Calculated properties

We ran r2SCAN on orthorhombic Y-Zr compound YZr3 in Pmmn and found that its per-atom electron population of the occupied Y(4d) states is 2.2, its centroid of the occupied Y 4d PDOS (EF = 0) is -1.31 eV, its per-atom electron population of the occupied Zr(4d) states is 3.0 and its centroid of the occupied Zr 4d PDOS (EF = 0) is -1.18 eV.
We ran r2SCAN on tetragonal La-Au-Ga-Al compound LaAu2GaAl in P4/nmm and found that its compression modulus is 103 GPa.